CH3CH2OH* → CH3CHOH* + H* on Mo(110) precovered with 1.8 CH2CHCHCH2/nm², cell cross-section 1.12 nm^2; rev-vdW-DF2 (remark: not checked against measurements); reaction energy (each species adsorbed separately): -0.45 eV
amorphous In-Ga-Zn oxide (In:Ga:Zn = 4:1:1), Zn atom (bonded to 4 O; 3.00 Å from the defect) at an O vacancy holding one H (charge +1; as H on metal; the missing O was bonded to 3 In and 1 Ga; nearest metals In at 2.1 Å, Ga at 2.2 Å, In at 2.3 Å, In at 2.7 Å and Zn at 3.0 Å); HSE06 on r2SCAN geometries (remark: such values missed their lab check; a learned potential made the glass); quadrupole coupling C_Q of ⁶⁷Zn: 25.8 MHz
amorphous mixed oxide of indium, gallium and zinc in the atomic proportions 2:1:1, O atom (bonded to 2 In and 1 Ga; 3.73 Å from the defect) at an O vacancy (charge 0; the missing O was bonded to 2 In and 1 Ga; nearest metals Ga at 1.6 Å, In at 1.9 Å, In at 2.6 Å, Zn at 2.7 Å and Zn at 2.9 Å); DFT-r2SCAN (remark: not checked against measurements; a learned potential made the glass; with the core hole its sign may differ); initial-state O 1s binding-energy shift (relative to its element's mean in the defect-free film): 0.21 eV; initial-state O 1s binding-energy shift (relative to the same atom without the defect): 0.05 eV
gas-phase reaction Hacac → CH3CCC(CH3)O + H2O, Hacac: acetylacetone (enol); transition-state theory on CCSD(T)//PBE0-D3(BJ) with Lindemann falloff (remark: the same calculation in ωB97M-V missed its lab check on main-group rates); log10 of the rate constant in s⁻¹ (300 °C, in 100 Pa of N2): -19.7
polar orthorhombic (Pca21) ZrO2 with Sc on 6.25% of the cation sites and Nb on 6.25% of the cation sites, stress-free, one quasi-random Zr28Sc2Nb2O64 cell; DFT-r2SCAN (remark: not checked against measurements); Hill bulk modulus: 197 GPa; Hill shear modulus: 104 GPa
wurtzite-type CoO(0001) surface with a bridging OH coverage of 5.7 nm⁻² (model of the native oxide of Co), reaction SiMe3(NMe2) → SiMe3* + NMe2* (SiMe3(NMe2) = (dimethylamino)trimethylsilane), 1.40 nm² surface unit cell, gas-phase pressure of 10 Pa; transition-state theory on rev-vdW-DF2//r2SCAN+rVV10 (remark: this method missed its lab check on sticking probabilities; a higher saddle may lie on the way; no saddle was found; the product can fall back, so it assumes a further step that takes 1 s; this method nearly closes the oxide's gap; with estimated vibrations); log10 of the net rate per site in s⁻¹, ignoring competing reactions (150 °C): -3.8; log10 of the net rate per site in s⁻¹, ignoring competing reactions (250 °C): -5.8; log10 of the net rate per site in s⁻¹, ignoring competing reactions (350 °C): -7.2; log10 of the net rate per site in s⁻¹, ignoring competing reactions (450 °C): -8.1
AlF3 in the amorphous phase, ligand transfer F* + SiHCl(CH3)2 → Cl* + SiHF(CH3)2, which hands Cl to a top Al atom (originally bonded to 5 F), 1.39 nm^2 surface supercell; r2SCAN+rVV10 (remark: one site of one small amorphous model); Cl-Al distance at the transition state (a bond that the reaction forms): 2.28 Å; Si-F distance at the transition state (a bond that the reaction forms): 1.98 Å; Si-Cl distance at the transition state (a bond that the reaction breaks): 2.43 Å; F-Al distance at the transition state (a bond that the reaction breaks): 1.78 Å; lower bound on the transition state's imaginary frequency: 145 cm-1
glassy AlN, one H2 molecule; r2SCAN on r2SCAN+rVV10 geometries (remark: not checked against measurements; a learned potential made the glass; for the intact gas, which may also react with the glass); solution energy at the lowest site (from the free gas, negative if bound, median over 5 cells): 0.69 eV
As7 Lu2 Ni12 [P-6], r2SCAN-relaxed structure; r2SCAN+SOC; mean Fermi velocity: 2.11 ×10⁵ m/s
m-ZrO2(-111) hydroxylated with 4.5 bridging OH nm⁻², reaction O-H* + MoO2Cl2 → O-MoO2Cl* + HCl at a full inhibitor layer of bis(dimethylamino)dimethylsilane (bound by SiMe2(NMe2)2 + H* → SiC4H12N* + C2H7N; 2.3 per nm²), 1.33 nm² surface unit cell, gas-phase pressure of 10 Pa; transition-state theory on optB88-vdW//r2SCAN+rVV10 (remark: not checked against measurements; an unconfirmed saddle; other bonds change too; the reference layer relaxed to a lower form; with estimated vibrations); log10 of the net rate per site in s⁻¹, ignoring competing reactions (250 °C): -16.8; log10 of the net rate per site in s⁻¹, ignoring competing reactions (400 °C): -13.4; log10 of the net rate per site in s⁻¹, ignoring competing reactions (550 °C): -11.3
interstitial H in amorphous In-Ga-Zn oxide (In:Ga:Zn = 3:2:1), charge 0, with H bonded to Zn at 1.67 Å, and 2.22 Å from the nearest O; DFT-r2SCAN (remark: a learned potential made the glass); Bader charge of H: -0.15 e
In-Ga-Zn-O in the amorphous phase, cation composition In:Ga:Zn = 5:1:3; G0W0 from r2SCAN (remark: a learned potential made the glass; larger cells give narrower gaps); calculated gap with tail states: 2.42 eV
Zn-substituted wurtzite Al0.67Sc0.33N, 18.8% on cation sites, with 6.25% of N sites vacant to compensate, stress-free, one Al23Sc16Zn9N45 SQS, homogeneous ferroelectric reversal along the path through the layered-hexagonal nonpolar reference; DFT-r2SCAN (remark: not checked against measurements); switching barrier: 49.5 meV per formula unit; energy of the reversed state relative to the start, with the dopants left in place: 3.9 meV per formula unit
single Mo adatom on β-Si3N4(10-10) with 4.5 NH2 and 4.5 NH per nm², non-reacted adsorption configuration; HSE06+D3(BJ)//r2SCAN+rVV10 (remark: the same calculation in r2SCAN+rVV10 missed its lab check; may include a change of the surface itself; rests on an intact structure that is metastable against reacting with the surface); binding energy against the free atom (positive if bound): 0.90 eV
single Ga atom on freestanding pristine monolayer GaS; rev-vdW-DF2 on r2SCAN+rVV10 geometries (remark: the same calculation in r2SCAN+rVV10 missed its lab check); binding energy (at its deepest site, against the free atom, positive if bound): 0.94 eV; energy relative to the free atom (at the transition state for passing through): 1.12 eV
HfO2/Ga-terminated GaAs(001), O atom (bonded to 1 Ga at 1.77 Å and 1 Hf at 1.93 Å with an angle of 137°; 1.0 Å into the amorphous HfO2 from the interface) in a stack; DFT-HSE06 (remark: one small model of the interface); intrinsic-atomic-orbital (IAO) charge of O (ground state): -0.77 e